dimerized Si(100)-(2×1) slab bearing one NH₂ per dimer along one side of the row and one H per dimer along the other, reaction N-H* + Hf(NEtMe)4 → N-Hf(NEtMe)3* + HNEtMe (Hf(NEtMe)4 = tetrakis(ethylmethylamido)hafnium), 1.18 nm² cell, gas at 10 Pa
functional: transition-state theory on ωB97M-V//r²SCAN+rVV10
remark: not checked against measurements
log10(k_des/s⁻¹) of the gaseous product at 250 °C: 12.9

amorphous SiO2 with 4.1 OH per nm², reaction O-H* + Ru(EtCp)2 → O-Ru(EtCp)* + EtCpH (Ru(EtCp)2 = bis(ethylcyclopentadienyl)ruthenium) at a full inhibitor layer of 1,3-dimethylimidazol-2-ylidene (bound by IMe + H* → C5H9N2*; 0.7 per nm²), 1.45 nm² cell, gas at 10 Pa
functional: transition-state theory on r²SCAN+rVV10
remark: not checked against measurements; one patch of a glass that a learned potential made; the slab has a lower form; with estimated vibrations
log10(k_des/s⁻¹) of the gaseous product at 250 °C: 3.5

a-HfO₂ with 6.7 F/nm², reaction F* + HfCl4 → Cl* + HfFCl3 at a full inhibitor layer of aniline (bound by aniline → aniline*; 3.3 per nm²), less one molecule per cell,, 1.19 nm² cell, gas at 10 Pa
functional: transition-state theory on r²SCAN+rVV10
remark: not checked against measurements; one patch of a glass that a learned potential made; the slab has a lower form; with estimated vibrations
log10(k_des/s⁻¹) of the gaseous product at 250 °C: -1.9
log10 of the reaction probability per surface collision at 250 °C: 0.0

a-Si₃N₄ with 4.3 NH₂/nm² and 4.3 NH/nm², reaction [C4H10O3Si]H* + Ru(EtCp)2 → [C4H10O3Si]Ru(EtCp)* + EtCpH (Ru(EtCp)2 = bis(ethylcyclopentadienyl)ruthenium) at a full inhibitor layer of butyltrihydroxysilane (bound by Si(nBu)(OH)3 + NH2* → SiC4H11O3* + NH3; 3.4 per nm²), 1.16 nm² cell, gas at 10 Pa
functional: transition-state theory on r²SCAN+rVV10
remark: not checked against measurements; its edge-sharing tetrahedra may be unusually reactive; one patch of a glass that a learned potential made; the slab has a lower form; with estimated vibrations
log10(k_des/s⁻¹) of the gaseous product at 250 °C: 10.6

amorphous WO₃ with 4.1 OH per nm² (a model of tungsten's native oxide) on which MoOF₄ has reacted with a surface O-H* to give O-MoOF₃* and HF, reaction MoOF3* + H2 → MoHOF2* + HF, 1.46 nm² cell, gas at 10 Pa
functional: transition-state theory on r²SCAN+rVV10
remark: not checked against measurements; one patch of a glass that a learned potential made; the precursor's own reaction is doubtful
log10(k_des/s⁻¹) of the gaseous product at 250 °C: 11.0
log10 of the reaction probability per surface collision at 250 °C: -16.1

clean Ru(0001) surface, reaction C8H17S* + H2O → OctSH + OH* at a full inhibitor layer of 1-octanethiol (bound by OctSH → C8H17S* + ½ H2; 5.7 per nm²), 1.57 nm² cell, gas at 10 Pa
functional: transition-state theory on r²SCAN+rVV10
remark: this method missed its lab check on layers' densities and losses
log10(k_des/s⁻¹) of the gaseous product at 250 °C: 9.6
log10 of the reaction probability per surface collision at 250 °C: -22.1

clean Cu(111) surface, reaction [C4H9O3P]H* + Hf(NEtMe)4 → [C4H9O3P]Hf(NEtMe)3* + HNEtMe (Hf(NEtMe)4 = tetrakis(ethylmethylamido)hafnium) at a full inhibitor layer of butylphosphonic acid (bound by BuPO3H2 → PC4H10O3* + ½ H2; 5.4 per nm²), less one molecule per cell,, 1.48 nm² cell, gas at 10 Pa
functional: transition-state theory on optB88-vdW//r²SCAN+rVV10
remark: not checked against measurements; a chelated product may be lower; a product has no bond to the surface, and might desorb; the reference layer relaxed to a lower form; the separated products may be too high; with estimated vibrations
log10(k_des/s⁻¹) of the gaseous product at 250 °C: 8.9

Cu₂O(100) surface with 5.6 bridging OH per nm² (a model of copper's native oxide), on which O-H* + MoOCl₄ has given O-MoOCl₃* + HCl, carrying that product, reaction MoOCl3* + H2 → MoHOCl2* + HCl, 1.43 nm² cell, gas at 10 Pa
functional: transition-state theory on r²SCAN+rVV10
remark: not checked against measurements; the precursor's own reaction is doubtful
log10(k_des/s⁻¹) of the gaseous product at 250 °C: 12.0
log10 of the reaction probability per surface collision at 250 °C: -12.6

bare W(110), reaction C11H19O2* + H2 → Hthd + H* at a full inhibitor layer of 2,2,6,6-tetramethyl-3,5-heptanedione (enol) (bound by Hthd → C11H19O2* + ½ H2; 1.3 per nm²), 1.48 nm² cell, gas at 10 Pa
functional: transition-state theory on r²SCAN+rVV10
remark: this method missed its lab check on layers' densities and losses
log10(k_des/s⁻¹) of the gaseous product at 250 °C: -7.2
log10 of the reaction probability per surface collision at 250 °C: -24.9